Relaxed structures from a DFT study of Zn on Ga's site at the P core of the Lomer edge dislocation in GaP (F-43m)

They can include metastable forms and reference structures, such as a clean host or a free molecule. Learned potentials proposed many of the starting structures, and made any amorphous part.

The defect in the dipole's cell (Ga279P280Zn, charge +1), relaxed in r2SCAN:
560
Lattice="19.1433 -19.3605 -1.9294 19.1434 19.3605 1.9258 0 0 15.4207" pbc="T T T"
Ga 19.164 -17.302 -0.006
P 17.367 -15.859 -0.001
P 21.184 -15.922 -0.005
Ga 19.665 -11.774 -0.004
Ga 23.501 -11.812 -0.004
Ga 15.915 -11.675 -0.004
Ga 12.15 -11.511 -0.003
P 25.497 -10.465 -0.003
P 21.601 -10.393 -0.004
P 10.21 -10.253 -0.001
P 14.081 -10.26 -0.004
P 17.824 -10.337 -0.004
Ga 8.284 -6.417 0.002
Ga 12.128 -6.417 -0.004
Ga 15.887 -6.309 -0.006
Ga 19.611 -6.226 -0.003
Ga 23.469 -6.21 -0.003
Ga 27.4 -6.125 -0.002
Ga 31.321 -6.129 -0.002
P 10.207 -5.17 0
P 6.452 -5.023 0.004
P 13.961 -5.023 -0.005
P 17.672 -4.842 -0.003
P 21.482 -4.83 -0.002
P 25.37 -4.773 -0.002
P 33.338 -4.774 -0.002
P 29.361 -4.658 -0.003
Ga 8.99 -1.201 0.007
Ga 11.418 -1.203 -0.005
Ga 5.314 -0.793 0.001
Ga 15.101 -0.794 -0.001
Ga 1.459 -0.713 0
Ga 18.959 -0.717 -0.001
Ga 22.847 -0.671 -0.001
Ga 35.842 -0.65 -0.004
Ga 26.814 -0.568 -0.003
Zn 31.92 -0.606 -0.002
P 18.775 -18.647 1.922
Ga 21.399 -14.556 1.923
Ga 17.587 -14.509 1.924
P 23.41 -13.21 1.923
P 19.546 -13.139 1.924
P 15.834 -12.997 1.923
Ga 10.208 -8.965 1.927
Ga 14.079 -8.969 1.923
Ga 17.836 -8.999 1.923
Ga 21.612 -9.003 1.924
Ga 25.495 -9.03 1.924
P 8.271 -7.704 1.929
P 12.146 -7.704 1.925
P 15.954 -7.623 1.922
P 19.701 -7.594 1.924
P 23.54 -7.617 1.925
P 27.423 -7.571 1.924
Ga 10.202 -3.895 1.927
Ga 6.56 -3.715 1.933
Ga 13.85 -3.714 1.921
Ga 17.482 -3.487 1.925
Ga 21.304 -3.455 1.925
Ga 25.251 -3.37 1.924
Ga 33.437 -3.372 1.932
Ga 29.411 -3.226 1.937
P 8.45 -2.441 1.931
P 11.959 -2.443 1.926
P 4.904 -2.13 1.927
P 15.509 -2.131 1.927
P 19.297 -2.066 1.926
P 23.159 -2.035 1.925
P 35.536 -2.035 1.919
P 27.176 -1.932 1.923
P 31.536 -1.938 1.921
Ga 7.863 1.824 1.927
Ga 12.549 1.82 1.929
Ga 3.884 2.01 1.926
Ga 16.53 2.007 1.928
Ga 20.394 2.056 1.927
Ga 24.182 2.117 1.924
Ga 34.535 2.113 1.896
Ga 27.7 2.583 1.923
Ga 30.994 2.552 1.886
P 10.208 2.973 1.928
P 5.993 3.32 1.925
P 14.422 3.315 1.93
P 18.376 3.435 1.929
P 22.197 3.492 1.928
P 25.756 3.779 1.929
P 32.939 3.762 1.921
P 29.358 4.122 1.928
Ga 8.273 7.41 1.927
Ga 12.145 7.409 1.928
Ga 16.059 7.546 1.929
Ga 19.896 7.584 1.93
Ga 23.645 7.69 1.929
Ga 27.412 7.853 1.926
P 10.209 8.873 1.928
P 14.065 8.893 1.928
P 17.96 8.963 1.93
P 21.734 9.024 1.93
P 25.481 9.102 1.929
Ga 19.946 13.136 1.929
Ga 23.67 13.052 1.931
Ga 16.091 13.151 1.928
P 18.076 14.531 1.927
P 21.886 14.518 1.928
Ga 19.16 -17.306 3.85
P 17.358 -15.869 3.85
P 21.179 -15.924 3.85
Ga 15.913 -11.675 3.85
Ga 15.887 -6.309 3.849
Ga 11.418 -1.203 3.85
Ga 35.847 -0.673 3.843
Ga 26.801 -0.581 3.845
Ga 31.896 -0.608 3.835
P 34.03 0.787 3.839
P 28.235 1.298 3.849
P 30.475 1.292 3.843
Ga 33.041 5.082 3.843
Ga 19.664 -11.775 3.851
Ga 23.5 -11.812 3.851
Ga 12.151 -11.509 3.853
P 25.496 -10.465 3.852
P 21.6 -10.393 3.851
P 10.21 -10.252 3.855
P 14.081 -10.258 3.852
P 17.823 -10.337 3.85
Ga 8.284 -6.416 3.857
Ga 12.128 -6.417 3.852
Ga 19.61 -6.226 3.852
Ga 23.467 -6.211 3.852
Ga 27.391 -6.135 3.855
Ga 31.321 -6.137 3.857
P 10.207 -5.17 3.855
P 6.452 -5.023 3.859
P 13.961 -5.023 3.851
P 17.671 -4.842 3.852
P 21.481 -4.83 3.853
P 25.367 -4.774 3.851
P 33.344 -4.787 3.855
P 29.352 -4.675 3.855
Ga 8.989 -1.201 3.862
Ga 5.31 -0.792 3.855
Ga 15.101 -0.794 3.854
Ga 1.451 -0.715 3.853
Ga 18.959 -0.717 3.854
Ga 22.847 -0.673 3.852
P 7.418 0.502 3.853
P 12.995 0.497 3.857
P 3.508 0.664 3.852
P 16.905 0.662 3.856
P 20.781 0.712 3.855
P 24.667 0.786 3.853
Ga 10.208 4.446 3.855
Ga 6.157 4.707 3.853
Ga 14.258 4.704 3.857
Ga 18.16 4.802 3.857
Ga 21.976 4.849 3.856
Ga 25.659 5.095 3.856
Ga 29.354 5.365 3.851
P 8.25 5.96 3.854
P 12.166 5.959 3.856
P 16.149 6.146 3.857
P 20.016 6.216 3.857
P 23.721 6.37 3.857
P 27.42 6.575 3.855
P 31.286 6.574 3.852
Ga 10.211 10.321 3.855
Ga 14.069 10.329 3.856
Ga 17.949 10.355 3.857
Ga 21.722 10.363 3.858
Ga 25.48 10.392 3.856
P 16.022 11.74 3.855
P 23.605 11.737 3.858
P 12.141 11.787 3.855
P 19.858 11.766 3.856
Ga 18.246 15.911 3.853
Ga 22.073 15.875 3.855
P 20.259 17.295 3.852
P 18.775 -18.648 5.78
Ga 21.397 -14.558 5.778
Ga 17.582 -14.515 5.779
P 23.408 -13.212 5.778
P 19.542 -13.142 5.778
P 15.836 -12.995 5.779
Ga 10.209 -8.964 5.782
Ga 14.079 -8.968 5.779
Ga 17.835 -8.999 5.778
Ga 21.612 -9.003 5.779
Ga 25.492 -9.033 5.781
P 8.271 -7.704 5.784
P 12.146 -7.704 5.78
P 15.954 -7.622 5.778
P 19.7 -7.594 5.779
P 23.54 -7.617 5.779
P 27.42 -7.576 5.781
Ga 10.202 -3.895 5.782
Ga 6.56 -3.714 5.788
Ga 13.849 -3.714 5.777
Ga 17.482 -3.487 5.78
Ga 21.302 -3.456 5.78
Ga 25.241 -3.377 5.779
Ga 33.465 -3.383 5.778
Ga 29.363 -3.239 5.78
P 8.45 -2.44 5.787
P 11.959 -2.442 5.781
P 4.903 -2.13 5.782
P 15.509 -2.131 5.782
P 19.296 -2.066 5.782
P 23.157 -2.035 5.781
P 35.544 -2.035 5.777
P 27.164 -1.931 5.779
P 31.544 -1.933 5.785
Ga 7.86 1.823 5.782
Ga 12.548 1.82 5.784
Ga 3.881 2.009 5.781
Ga 16.531 2.007 5.783
Ga 20.396 2.055 5.782
Ga 24.183 2.114 5.78
Ga 34.518 2.107 5.768
Ga 27.706 2.572 5.777
Ga 31.002 2.566 5.77
P 10.207 2.972 5.783
P 5.99 3.319 5.78
P 14.422 3.314 5.785
P 18.378 3.435 5.784
P 22.199 3.491 5.783
P 25.762 3.773 5.781
P 32.943 3.771 5.777
P 29.355 4.121 5.78
Ga 8.272 7.409 5.782
Ga 12.145 7.408 5.783
Ga 16.059 7.545 5.785
Ga 19.897 7.583 5.785
Ga 23.644 7.691 5.784
Ga 27.412 7.854 5.782
P 10.209 8.871 5.782
P 14.065 8.892 5.783
P 17.961 8.962 5.784
P 21.734 9.024 5.785
P 25.48 9.103 5.784
Ga 16.097 13.142 5.786
Ga 19.947 13.136 5.783
Ga 23.67 13.052 5.786
P 18.077 14.53 5.781
P 21.887 14.519 5.783
Ga 19.16 -17.306 7.71
P 17.359 -15.869 7.708
P 21.179 -15.923 7.706
Ga 19.664 -11.775 7.705
Ga 23.499 -11.814 7.706
Ga 15.914 -11.675 7.708
Ga 12.151 -11.509 7.709
P 25.495 -10.468 7.707
P 21.6 -10.393 7.705
P 10.21 -10.252 7.709
P 14.081 -10.258 7.706
P 17.823 -10.337 7.706
Ga 8.284 -6.416 7.712
Ga 12.128 -6.417 7.707
Ga 15.886 -6.308 7.705
Ga 19.61 -6.227 7.707
Ga 23.465 -6.213 7.708
Ga 27.387 -6.137 7.708
Ga 31.321 -6.139 7.708
P 10.207 -5.169 7.71
P 6.452 -5.023 7.715
P 13.961 -5.023 7.706
P 17.671 -4.842 7.708
P 21.481 -4.83 7.708
P 25.365 -4.775 7.708
P 33.341 -4.781 7.708
P 29.353 -4.67 7.708
Ga 8.989 -1.2 7.717
Ga 11.417 -1.202 7.706
Ga 5.309 -0.793 7.711
Ga 15.101 -0.794 7.709
Ga 1.452 -0.716 7.71
Ga 18.96 -0.717 7.709
Ga 22.846 -0.674 7.709
Ga 35.854 -0.676 7.707
Ga 26.798 -0.582 7.708
Ga 31.911 -0.586 7.708
P 7.417 0.501 7.709
P 12.995 0.497 7.712
P 3.508 0.664 7.708
P 16.905 0.662 7.712
P 20.781 0.712 7.71
P 24.666 0.785 7.71
P 34.036 0.786 7.706
P 28.234 1.296 7.708
P 30.474 1.295 7.707
Ga 10.207 4.445 7.71
Ga 6.155 4.706 7.708
Ga 14.258 4.703 7.712
Ga 18.161 4.801 7.712
Ga 21.977 4.848 7.711
Ga 25.662 5.091 7.709
Ga 33.043 5.086 7.707
Ga 29.355 5.362 7.708
P 8.249 5.958 7.709
P 12.166 5.957 7.71
P 16.15 6.145 7.712
P 20.017 6.215 7.712
P 23.724 6.367 7.711
P 27.422 6.574 7.709
P 31.286 6.574 7.707
Ga 10.209 10.317 7.711
Ga 14.07 10.325 7.712
Ga 17.951 10.352 7.713
Ga 21.722 10.364 7.713
Ga 25.48 10.394 7.712
P 16.025 11.735 7.712
P 23.605 11.738 7.713
P 12.141 11.781 7.712
P 19.858 11.766 7.711
Ga 18.254 15.905 7.708
Ga 22.073 15.875 7.71
P 20.259 17.295 7.708
P 18.775 -18.647 9.638
Ga 21.399 -14.557 9.634
Ga 17.587 -14.509 9.635
P 23.41 -13.211 9.633
P 19.546 -13.139 9.632
P 15.835 -12.996 9.635
Ga 10.209 -8.965 9.637
Ga 14.079 -8.97 9.634
Ga 17.836 -8.999 9.633
Ga 21.611 -9.004 9.634
Ga 25.492 -9.034 9.634
P 8.272 -7.705 9.639
P 12.146 -7.704 9.635
P 15.954 -7.623 9.633
P 19.7 -7.594 9.634
P 23.539 -7.618 9.635
P 27.42 -7.576 9.635
Ga 10.202 -3.895 9.638
Ga 6.56 -3.714 9.644
Ga 13.849 -3.714 9.632
Ga 17.482 -3.487 9.635
Ga 21.302 -3.456 9.636
Ga 25.241 -3.377 9.637
Ga 33.465 -3.383 9.637
Ga 29.364 -3.239 9.636
P 8.45 -2.44 9.642
P 11.959 -2.443 9.636
P 4.903 -2.13 9.638
P 15.509 -2.131 9.637
P 19.297 -2.066 9.637
P 23.157 -2.035 9.637
P 35.544 -2.035 9.637
P 27.164 -1.931 9.638
P 31.544 -1.934 9.63
Ga 7.861 1.823 9.637
Ga 12.549 1.82 9.639
Ga 3.881 2.009 9.637
Ga 16.531 2.007 9.639
Ga 20.396 2.055 9.638
Ga 24.183 2.115 9.639
Ga 34.519 2.107 9.645
Ga 27.705 2.572 9.639
Ga 31.002 2.565 9.645
P 10.207 2.972 9.638
P 5.99 3.319 9.635
P 14.422 3.314 9.641
P 18.378 3.435 9.64
P 22.199 3.491 9.639
P 25.762 3.773 9.636
P 32.943 3.77 9.636
P 29.355 4.121 9.636
Ga 8.271 7.407 9.637
Ga 12.145 7.406 9.638
Ga 16.06 7.543 9.64
Ga 19.898 7.582 9.64
Ga 23.645 7.69 9.638
Ga 27.412 7.853 9.636
P 10.208 8.869 9.638
P 14.065 8.889 9.638
P 17.962 8.96 9.64
P 21.735 9.024 9.639
P 25.481 9.102 9.638
Ga 16.098 13.143 9.638
Ga 19.948 13.135 9.639
Ga 23.67 13.052 9.642
P 18.078 14.53 9.637
P 21.886 14.519 9.638
Ga 19.165 -17.302 11.566
P 17.368 -15.859 11.559
P 21.184 -15.922 11.561
Ga 19.665 -11.774 11.561
Ga 23.501 -11.812 11.562
Ga 15.914 -11.675 11.563
Ga 12.15 -11.511 11.565
P 25.497 -10.465 11.563
P 21.601 -10.393 11.561
P 10.21 -10.253 11.565
P 14.08 -10.26 11.562
P 17.824 -10.337 11.561
Ga 8.284 -6.417 11.567
Ga 12.128 -6.417 11.562
Ga 15.887 -6.309 11.56
Ga 19.61 -6.227 11.562
Ga 23.467 -6.211 11.563
Ga 27.39 -6.135 11.561
Ga 31.321 -6.137 11.559
P 10.207 -5.17 11.565
P 6.453 -5.023 11.57
P 13.961 -5.023 11.561
P 17.671 -4.842 11.563
P 21.481 -4.83 11.564
P 25.367 -4.774 11.565
P 33.344 -4.787 11.56
P 29.351 -4.675 11.561
Ga 8.99 -1.2 11.572
Ga 11.418 -1.202 11.56
Ga 5.31 -0.792 11.567
Ga 15.101 -0.794 11.565
Ga 1.451 -0.715 11.568
Ga 18.96 -0.717 11.565
Ga 22.847 -0.673 11.566
Ga 35.847 -0.673 11.571
Ga 26.801 -0.581 11.571
Ga 31.896 -0.607 11.58
P 7.418 0.502 11.564
P 12.995 0.498 11.568
P 3.509 0.664 11.564
P 16.905 0.662 11.567
P 20.781 0.712 11.566
P 24.667 0.786 11.566
P 34.03 0.787 11.574
P 28.235 1.299 11.567
P 30.476 1.293 11.573
Ga 10.208 4.445 11.566
Ga 6.156 4.707 11.563
Ga 14.258 4.703 11.568
Ga 18.16 4.801 11.567
Ga 21.976 4.849 11.567
Ga 25.659 5.095 11.563
Ga 33.041 5.082 11.569
Ga 29.354 5.364 11.564
P 8.25 5.959 11.565
P 12.166 5.958 11.566
P 16.149 6.145 11.568
P 20.016 6.216 11.568
P 23.721 6.369 11.565
P 27.421 6.575 11.563
P 31.287 6.574 11.561
Ga 10.209 10.317 11.564
Ga 14.07 10.324 11.565
Ga 17.951 10.351 11.566
Ga 21.723 10.363 11.568
Ga 25.481 10.392 11.567
P 16.025 11.735 11.564
P 23.606 11.737 11.568
P 12.141 11.781 11.564
P 19.859 11.766 11.567
Ga 18.254 15.905 11.566
Ga 22.074 15.875 11.566
P 20.26 17.295 11.565
P 18.787 -18.647 13.49
Ga 21.4 -14.556 13.489
Ga 17.589 -14.509 13.489
P 23.411 -13.21 13.489
P 19.547 -13.138 13.488
P 15.836 -12.996 13.49
Ga 10.208 -8.966 13.492
Ga 14.079 -8.97 13.489
Ga 17.836 -8.999 13.488
Ga 21.613 -9.003 13.489
Ga 25.495 -9.03 13.491
P 8.271 -7.705 13.495
P 12.146 -7.705 13.49
P 15.954 -7.623 13.488
P 19.701 -7.594 13.49
P 23.541 -7.617 13.491
P 27.423 -7.571 13.492
Ga 10.202 -3.895 13.493
Ga 6.561 -3.714 13.499
Ga 13.85 -3.714 13.487
Ga 17.482 -3.487 13.49
Ga 21.304 -3.455 13.492
Ga 25.251 -3.37 13.492
Ga 33.436 -3.372 13.483
Ga 29.413 -3.225 13.478
P 8.45 -2.44 13.497
P 11.959 -2.443 13.491
P 4.904 -2.13 13.493
P 15.509 -2.131 13.493
P 19.297 -2.066 13.492
P 23.159 -2.035 13.493
P 35.535 -2.035 13.495
P 27.176 -1.932 13.493
P 31.537 -1.937 13.495
Ga 7.862 1.824 13.493
Ga 12.548 1.82 13.494
Ga 3.884 2.01 13.492
Ga 16.53 2.007 13.494
Ga 20.394 2.056 13.493
Ga 24.181 2.116 13.495
Ga 34.536 2.112 13.517
Ga 27.7 2.582 13.494
Ga 30.996 2.554 13.532
P 10.208 2.973 13.493
P 5.993 3.32 13.49
P 14.422 3.315 13.496
P 18.376 3.435 13.495
P 22.197 3.492 13.494
P 25.756 3.779 13.489
P 32.941 3.762 13.491
P 29.358 4.122 13.487
Ga 8.273 7.409 13.493
Ga 12.145 7.408 13.493
Ga 16.059 7.545 13.495
Ga 19.896 7.584 13.495
Ga 23.645 7.69 13.494
Ga 27.412 7.852 13.492
P 10.209 8.871 13.493
P 14.065 8.892 13.494
P 17.961 8.962 13.495
P 21.735 9.024 13.495
P 25.481 9.102 13.494
Ga 16.098 13.142 13.49
Ga 19.948 13.136 13.495
Ga 23.671 13.052 13.497
P 18.077 14.53 13.494
P 21.887 14.518 13.493
P 7.421 0.502 15.419
P 12.995 0.497 15.423
P 3.515 0.665 15.419
P 16.904 0.662 15.422
P 20.779 0.712 15.421
P 24.666 0.786 15.42
P 34.037 0.8 15.417
P 30.46 1.248 15.418
P 28.229 1.318 15.419
Ga 10.208 4.446 15.421
Ga 6.157 4.707 15.419
Ga 14.258 4.704 15.423
Ga 18.159 4.802 15.423
Ga 21.975 4.85 15.422
Ga 25.659 5.093 15.419
Ga 33.043 5.081 15.416
Ga 29.352 5.36 15.418
P 8.251 5.96 15.42
P 12.166 5.959 15.421
P 16.149 6.146 15.423
P 20.015 6.217 15.423
P 23.722 6.369 15.421
P 27.421 6.574 15.42
P 31.286 6.571 15.417
Ga 10.211 10.321 15.42
Ga 14.069 10.329 15.421
Ga 17.949 10.355 15.423
Ga 21.722 10.363 15.423
Ga 25.48 10.392 15.422
P 16.022 11.74 15.421
P 23.605 11.737 15.423
P 12.141 11.787 15.421
P 19.858 11.766 15.422
Ga 18.246 15.911 15.421
Ga 22.073 15.875 15.421
P 20.259 17.295 15.42
